Computed values

Q: What does DFT (LDA) give for ScAg5 [P4/mmm]?
A: The volume is 17 Å³ per atom.

Task: estimate the DFT-PBEsol result for HfRh4Zn2Al [P4/mmm].
Answer: elastic constant C33 298.0 GPa, elastic constant C44 108.3 GPa, Poisson's ratio (Hill average) 0.307, longitudinal speed of sound in a polycrystal 5.435 km/s, transverse speed of sound in a polycrystal 2.868 km/s and elastic Debye temperature 396.3 K

Task: estimate the DFT-r2SCAN result for InGa2N2As [P3m1].
Answer: density of states within about 0.2 eV of the Fermi level 0.080 states/eV per atom

Task: estimate the DFT-HSE06 result for TiZrCu2 [P4mm].
Answer: lowest optical phonon at the zone centre (negative if imaginary) 153.6 cm⁻¹

Q: What does DFT-PBEsol give for AlLaPtAu [R3m]?
A: The elastic constant C13 is 83.79 GPa, the elastic constant C33 is 112.3 GPa, the elastic constant C44 is 23.46 GPa, the Drude plasma energy (mean over directions) is 5.140 eV, the Drude plasma energy (in the basal plane) is 5.698 eV and the Drude plasma energy (along c) is 3.785 eV.

Task: estimate the r²SCAN50+SOC result for VBiO5 [C2/c] (+1.5% biaxial strain parallel to (001), zero out-of-plane strain).
Answer: calculated band gap 5.1 eV

Q: What does DFT-PBEsol give for RbZnSb [P63/mmc]?
A: The hole mass (harmonic mean over directions) is 0.083 m_e, the shear modulus (Hill average) is 19.34 GPa, the Young's modulus (Hill average) is 47.26 GPa, the elastic constant C11 is 82.55 GPa and the elastic constant C12 is 25.74 GPa.

Q: What does PBEsol on HSE06 bands+SOC give for SrCaS2 [R-3m]?
A: The electron mobility at 300 K (mean over directions) is 62.22 cm²/(V s), the electron mobility at 300 K (in the basal plane) is 62.17 cm²/(V s) and the electron mobility at 300 K (along c) is 62.32 cm²/(V s).

Task: estimate the DFT-r2SCAN result for InAl3N2As2 [P3m1] (sheared by +2.4% between the [1-100] and [11-20] axes).
Answer: mean distance to the nearest neighbour 2.150 Å, shortest distance from N to its first shell of neighbours 1.877 Å and longest distance from N to its first shell of neighbours 2.227 Å

Q: What does DFT-r2SCAN give for Co3N [P6322] (+0.75% uniaxial strain along [0001])?
A: The lattice constant a is 4.522 Å, the lattice constant c is 4.308 Å, the density is 8.306 g/cm³, the mean distance to the nearest neighbour is 1.869 Å, the shortest distance from Co to its first shell of neighbours is 1.869 Å and the longest distance from Co to its first shell of neighbours is 1.869 Å.
Experiment gives unstrained Co3N (hexagonal close-packed) a density of 7.92 g/cm³.

Task: estimate the DFT (LDA) result for Mo2GaC MAX phase [P63/mmc] (+2% uniaxial strain along [1-100]).
Answer: density of states within about 0.2 eV of the Fermi level 0.587 states/eV per atom

Task: estimate the SevenNet-0 (machine-learned potential) result for SrPb2F6 [Immm].
Answer: shear modulus (Hill average) 25.94 GPa, Young's modulus (Hill average) 68.21 GPa, Poisson's ratio (Hill average) 0.315, longitudinal speed of sound in a polycrystal 3.846 km/s, transverse speed of sound in a polycrystal 1.999 km/s and elastic Debye temperature 256.5 K